{"compound": "MoO2 (molybdenum dioxide)", "space_group": "Fm-3m, #225", "system": "same cell size and shape as RhO2", "method": "WC", "largest spin moment on one atom [μB]": 1.503}